Computed values

r²SCAN+rVV10 run on AgCd2AlTe4 (I-42m) finished: κ_L along the highest-κ direction at 300 K (r2SCAN, BTE) = 2.16 W/mK
r2SCAN meta-GGA run on monoclinic Na2Zn3F8 (C2/m) finished: κ_L along the highest-κ direction at 300 K (r2SCAN, BTE) = 3.08 W/mK
r2SCAN meta-GGA run on orthorhombic beryllium silicon nitride, temperature: 300 finished: κ_L along the highest-κ direction at 300 K (r2SCAN, BTE) = 147.63 W/mK, isotropic average of the lattice thermal conductivity tensor at 300 K without isotopic disorder (phonon Boltzmann equation, r2SCAN meta-GGA) = 150.67 W/mK, fractional four-phonon contribution to the inverse lifetime of heat-carrying phonons at 300 K from Boltzmann transport theory at the r2SCAN level = 1.8 %, cutoff MFP giving half of the total lattice thermal conductivity at 300 K by the BTE with the r2SCAN meta-GGA = 194.9 nm, r2SCAN phonon thermal conductivity in the a direction at 300 K from Boltzmann transport theory = 147.26 W/mK, lattice contribution to the thermal conductivity along b at 300 K (Boltzmann transport, r2SCAN meta-GGA) = 140.57 W/mK
r2SCAN meta-GGA run on CsGaS2-mC16 finished: κ_L along the highest-κ direction at 300 K (r2SCAN, BTE) = 3.57 W/mK
r²SCAN+rVV10 run on rhombohedral ordered Mg0.5Cd0.5Po (R3m) finished: κ_L along the highest-κ direction at 300 K (r2SCAN, BTE) = 2.70 W/mK, increase in lattice thermal conductivity on isotopic purification at 300 K (dispersion-corrected r2SCAN) = 0.3 %
r²SCAN+rVV10 run on orthorhombic Th2Se5 (Pbcn) finished: κ_L along the highest-κ direction at 300 K (r2SCAN, BTE) = 1.71 W/mK
r²SCAN+rVV10 run on tetragonal Ga4SnSb2Te (I-4), temperature: 300 finished: κ_L along the highest-κ direction at 300 K (r2SCAN, BTE) = 13.33 W/mK, isotropic average of the lattice thermal conductivity tensor at 300 K without isotopic disorder (phonon Boltzmann equation, r2SCAN meta-GGA) = 13.22 W/mK, fractional four-phonon contribution to the inverse lifetime of heat-carrying phonons at 300 K from Boltzmann transport theory at the r2SCAN level = 11.7 %, cutoff MFP giving half of the total lattice thermal conductivity at 300 K by the BTE with the r2SCAN meta-GGA = 158.8 nm, r2SCAN phonon thermal conductivity in the a direction at 300 K from Boltzmann transport theory = 13.33 W/mK, lattice contribution to the thermal conductivity along b at 300 K (Boltzmann transport, r2SCAN meta-GGA) = 13.33 W/mK
r2SCAN meta-GGA run on orthorhombic Sr3Ga2N4 (Pnna) finished: κ_L along the highest-κ direction at 300 K (r2SCAN, BTE) = 3.14 W/mK
r²SCAN+rVV10 run on monoclinic Ag2ZnIn2S5 (Cm) finished: κ_L along the highest-κ direction at 300 K (r2SCAN, BTE) = 1.69 W/mK
r2SCAN meta-GGA run on Ag2InGaS4 (I-4) finished: κ_L along the highest-κ direction at 300 K (r2SCAN, BTE) = 0.85 W/mK
r²SCAN+rVV10 run on orthorhombic ordered CdSe0.75S0.25 (Pmn2_1) finished: κ_L along the highest-κ direction at 300 K (r2SCAN, BTE) = 4.90 W/mK
r2SCAN meta-GGA run on weberite-type La3NbO7 (Pnma) finished: κ_L along the highest-κ direction at 300 K (r2SCAN, BTE) = 2.28 W/mK